Simulation summary

third transition state in the aqueous cleavage of the Si-Si bond of Si(OH)-Si at a corner of a ten-atom cage cut from silicon and capped with H, as on a (111) face (a cluster model of silicon) by F⁻, 3 further explicit waters, etchant at 1 mol/L, associative path; at this point: H transfer | B3LYP-D4/C-PCM | length of the Si–Si bond to the leaving group: 4.114 Å | imaginary frequency (absolute value): 626 1/cm
second transition state in the aqueous cleavage of the Si-Si bond of Si(SiH3)2F-SiH3 (a cluster model of silicon) by HF2⁻, 3 further explicit waters, etchant at 1 mol/L, associative path; at this point: Si-F forms, Si-Si breaks and 2 H transfers | B3LYP-D4/C-PCM | length of the Si–Si bond to the leaving group: 3.591 Å | imaginary frequency (absolute value): 76 1/cm | length of the forming Si–F bond: 2.823 Å | ∠(forming bond, bond to LG): 90 °
first intermediate in the aqueous cleavage of the Si-Si bond of Si(AsH2)(SiH3)(OH)-SiH3 (a cluster model of silicon with arsenic) by OH⁻, 3 further explicit waters, etchant at 1 mol/L, associative path; at this point: adduct | B3LYP-D4/C-PCM | length of the Si–Si bond to the leaving group: 2.347 Å
second transition state in the aqueous oxidation of the Si-Si bond of SiH(OSiH3)(SiH3)-SiH3 (a cluster model of silicon's native oxide) by H2O2, 3 further explicit waters, etchant at 1 mol/L, multistep oxidation; at this point: Si-O forms, Si-Si breaks, O-O breaks and 2 H transfers | B3LYP-D4/C-PCM | length of the Si–Si bond to the leaving group: 2.451 Å | imaginary frequency (absolute value): 474 1/cm
third transition state in the aqueous oxidation of the Si-Si bond of Si(SiH3)(OH)2-SiH3 (a cluster model of silicon) by H2O2, 3 further explicit waters, etchant at 1 mol/L, multistep oxidation; at this point: Si-O forms, Si-Si breaks, O-O breaks and 3 H transfers | B3LYP-D4/C-PCM | length of the Si–Si bond to the leaving group: 2.467 Å | imaginary frequency (absolute value): 374 1/cm
first transition state in the aqueous cleavage of the Si-Si bond of SiH2(OH)-SiH2PH2 (a cluster model of phosphorus-doped silicon) by OH⁻, 3 further explicit waters, etchant at 1 mol/L, associative path; at this point: Si-O forms and 2 H transfers | B3LYP-D4/C-PCM | length of the Si–Si bond to the leaving group: 2.338 Å | imaginary frequency (absolute value): 126 1/cm | length of the forming Si–O bond: 2.372 Å | ∠(forming bond, bond to LG): 77 °
first transition state in the aqueous cleavage of the Si-Si bond of Si(OH)F-Si on an edge of a ten-atom cage cut from silicon and capped with H, as on a (100) face (a cluster model of silicon) by water, 3 further explicit waters, in pure water, direct path with no adduct; at this point: Si-O forms, Si-Si breaks and 2 H transfers | B3LYP-D4/C-PCM | length of the Si–Si bond to the leaving group: 3.085 Å | imaginary frequency (absolute value): 48 1/cm | length of the forming Si–O bond: 1.705 Å | ∠(forming bond, bond to LG): 175 °
the second intermediate in the aqueous cleavage of the Si-Si bond of SiH(SiH3)(OH)-SiH3 (a cluster model of silicon) by HF2⁻, 3 further explicit waters, etchant at 1 mol/L, associative path; at this point: with the bond broken and a new group on the center | B3LYP-D4/C-PCM | length of the Si–Si bond to the leaving group: 3.990 Å | interatomic distance between Si and F in the new bond: 1.640 Å | new bond–leaving group bond angle: 166 °
second intermediate in the aqueous cleavage of the Si-Si bond of Si(OH)3-SiH3 (a cluster model of silicon) by F⁻, 2 further explicit waters, etchant at 1 mol/L, associative path; at this point: with the bond broken and a new group on the center | B3LYP-D4/C-PCM | length of the Si–Si bond to the leaving group: 4.086 Å | interatomic distance between Si and F in the new bond: 1.613 Å | new bond–leaving group bond angle: 154 °
the transition state in the aqueous cleavage of the Si-Si bond of SiH(SiH3)2-SiH3 (a cluster model of silicon) by HCl, 3 further explicit waters, etchant at 1 mol/L, its parts already together, direct path with no adduct; at this point: Si-Cl forms, Si-Si breaks and H transfer | B3LYP-D4/C-PCM | length of the Si–Si bond to the leaving group: 3.167 Å | imaginary frequency (absolute value): 266 1/cm | length of the forming Si–Cl bond: 2.202 Å | ∠(forming bond, bond to LG): 163 °
gaseous Si(SiMe3)F2⁺, singlet, cation of: difluoro(trimethylsilyl)silicon | ωB97X-D3(BJ) | r(Si-Si): 2.432 Å | distance from central Si to ligand F: 1.558 Å | F-Si-F angle (at the central atom): 110 degrees | smallest F-Si-Si angle (at the central atom): 125 degrees | largest F-Si-Si angle (at the central atom): 126 degrees
intermediate in the aqueous oxidation of the Si-Si bond of SiH2(SiH3)-SiH3 (a cluster model of silicon) by H2O2 with F⁻, 3 further explicit waters, etchant at 1 mol/L, its parts already together, multistep oxidation; at this point: with the bond whole | B3LYP-D4/C-PCM | length of the Si–Si bond to the leaving group: 2.364 Å
first intermediate in the aqueous cleavage of the Si-Si bond of Si(SiH3)(OH)2-SiH3 (a cluster model of silicon) by OH⁻ with N(CH3)4⁺, 3 further explicit waters, etchant at 1 mol/L, its parts already together, associative path; at this point: adduct | B3LYP-D4/C-PCM | length of the Si–Si bond to the leaving group: 2.366 Å
the transition state of the gas-phase oxidative addition Cu(hfac) + Si2H6 → Cu(SiH3)2(hfac), singlet path, step 2 of 2; hfac: hexafluoroacetylacetonate | ωB97X-D3(BJ) | breaking Si–Si bond length: 2.45 Å | Mayer index for the Si–Si bond that undergoes scission: 0.66 | copper–silicon distance for the bond that the reaction forms: 2.33 Å | Mayer bond order of the new Cu–Si bond made by the reaction: 0.51
the second intermediate in the aqueous cleavage of the Si-Si bond of Si(SiH3)F2-SiH3 (a cluster model of silicon) by HF2⁻, 3 further explicit waters, etchant at 1 mol/L, associative path; at this point: adduct | B3LYP-D4/C-PCM | length of the Si–Si bond to the leaving group: 2.418 Å
the second transition state in the aqueous cleavage of the Si-Si bond of Si(SiH3)2(OH)-SiH3 (a cluster model of silicon) by HF, 4 further explicit waters, etchant at 1 mol/L, associative path; at this point: Si-Si breaks | B3LYP-D4/C-PCM | length of the Si–Si bond to the leaving group: 3.478 Å | imaginary frequency (absolute value): 122 1/cm